Calculated properties

Ti at the Σ11 (332)[1-10] symmetric tilt grain boundary in bcc Mo, substituting for Mo, 1.07 solute atoms per nm² by r2SCAN + Landauer transport (remark: this method missed its lab check on pure metals' clean boundaries; the solute hardly binds there; the solute's site lies off the boundary plane; may not be converged) → excess specific resistance relative to the clean boundary -0.023 fΩ m², resistance-area product 0.892 fΩ m², average electron reflection coefficient 51.8 %, area-normalised Landauer conductance, G/A 0.5806 ×10¹⁵ S/m²
gaseous (SiH3)2O, name: disiloxane by ωB97M-V//ωB97X-D3(BJ) → H 1s AO contribution to the ionized MO (vertical ionization) 46 %, O 2p AO contribution to the ionized MO (vertical ionization) 42 %, Si 3p AO contribution to the ionized MO (vertical ionization) 9 %, rms radius of the hole orbital for vertical ionization 2.0 angstrom
amorphous Al2O3 surface with an OH density of 7.2 nm⁻², reaction Si(nPr)Cl3 → Si(nPr)Cl2* + Cl* (Si(nPr)Cl3 = trichloro(propyl)silane), supercell area of 1.11 nm² by optB88-vdW//r2SCAN+rVV10 (remark: not checked against measurements; one patch of a glass that a learned potential made; the slab has a lower form) → reaction energy with the products still adsorbed, referenced to the separated reactants -0.45 eV
amorphous InGaZnO4 generated with a cooling rate of 270 K/ps, H atom (neighbours Ga at 1.72 Å (which has 4 O), In at 1.93 Å (5 O); nearest O at 2.41 and 2.50 Å) at an O vacancy holding two H (charge +2; as one H on metal and a hydroxyl; the missing O was bonded to 2 In and 2 Ga; nearest metals Ga at 1.8 Å, In at 2.0 Å, Ga at 2.4 Å, In at 2.6 Å and In at 3.7 Å) by DFT (r2SCAN) (remark: such values missed their lab check, which had only other elements; a learned potential made the glass) → ²H quadrupole coupling constant C_Q 0.076 MHz, electric field gradient asymmetry parameter 0.05
thermal ALD of rhodium films on Rh(111) from RhF6, with B2H6 as the second reactant, doses: 10 Pa for 2 s then 100 Pa for 10 s, with 5 s purges by a mean-field microkinetic model on optB88-vdW//rev-vdW-DF2 (worse than guessing on published processes) (remark: this model missed its lab check; saturation is unsure, as dense layers rebuild the surface; self-limited growth) → net GPC (Rh, 300 °C) 13 atoms/nm², net GPC (Rh, 400 °C) 13 atoms/nm²
an N vacancy near the interface of Si3N4 on Si(111), 2.2 Å into the amorphous Si3N4 from interface 2, at a site bonded to 3 Si by TASK (remark: one site in one model; a metastable level in HSE06; the same calculation in HSE06 missed its lab check) → E(+1/0) − EV, with EV of Si 0.72 eV
cubic BN, tantalum substituting for boron (TaB), charge q = 0, 2S = 2 by DFT (r2SCAN) → shortest Ta–N distance around Ta (×4) 1.92 angstrom, radial force constant kr between Ta and each of its 4 nearest N neighbours 26.4 eV/Å²
4H-SiC(0001), with one H on each top Si atom, after adsorbing 12.2 H per nm², removal of one surface atom as SiH3(g), cell area 0.98 nm² by rev-vdW-DF2//r2SCAN+rVV10 (remark: not checked against measurements; a rebuilt layer, which a real surface needn't reach; an upper bound; on the hexagonally stacked one of this polytype's two terraces) → removal energy at the easiest site found, with any ligands taken from the surface 3.23 eV
amorphous In-Ga-Zn oxide (In:Ga:Zn = 3:1:2), O atom (bonded to 3 In and 1 Zn; 3.61 Å from the defect) at an O vacancy holding one H (charge +1; as H on metal; the missing O was bonded to 2 In and 2 Zn; nearest metals Zn at 1.9 Å, In at 2.1 Å, In at 2.9 Å, Zn at 3.1 Å and Ga at 3.1 Å) by HSE06 on r2SCAN geometries (remark: such values missed their lab check; a learned potential made the glass) → ¹⁷O quadrupolar coupling constant C_Q -2.06 MHz
ferroelectric orthorhombic HfO2, silicon–hydrogen defect pair (Si_{Hf}–H_{i}), charge -1, C1 symmetry, local vibrational mode: the 3rd highest of 6, a bend or wag of H across its bond to Si by DFT (r2SCAN) → fraction of the mode's kinetic energy localized on the defect's H atom 0.55, fractional contribution to the kinetic energy of the mode from one oxygen atom located 1.64 Å from the defect silicon 0.32, fraction of the mode's kinetic energy localized on the defect's Si atom 0.07
hydroxylated monoclinic ZrO2(-111) surface (4.5 bridging OH/nm²), intact adsorbed aniline, surface coverage 0.75 nm⁻² by r2SCAN on r2SCAN+rVV10 geometries (remark: a bond of the surface opens) → adsorbate-induced VL shift vs. the surface before adsorption -0.16 eV
O-deficient, Sr-doped monoclinic Hf0.5Zr0.5O2 (P21/c), 3.12% of cation sites holding Sr and 1.56% of O sites empty for charge neutrality, lattice-matched to the polar phase's (111) plane under +3% biaxial strain, own minimum-energy orientation, cation disorder from a single Zr16Hf15SrO63 SQS by DFT (r2SCAN) (remark: not checked against measurements) → computed band gap Eg (counting any defect levels) 4.2 eV